Simulation summary

tetragonal ThPtSi in #109 by r²SCAN -> ΔH_f -1.26 eV per atom
tetragonal Cs2Ba3Mo3Re2O20 in #88 by HSE06 -> calculated band gap E_g 4.73 eV
tetragonal Ca9Ru2O9 in #139 by r²SCAN -> ΔH_f -2.73 eV per atom
monoclinic LaCoGa in #12 by r²SCAN -> modulus of rigidity 33 GPa, Young's modulus of elasticity 83 GPa
Sc7Hg4B12 in P-3m1 by r²SCAN -> ΔH_f -0.73 eV per atom
tetragonal Ca2Ge7O16(001) surface in #117 by r²SCAN -> surface energy γ 1.29 J/m²
orthorhombic Pa3O in #71 by r²SCAN -> ΔH_f -1.17 eV per atom
Lu9Zr10N20 in R-3m, (0001) surface by r²SCAN -> workfunction 7.15 eV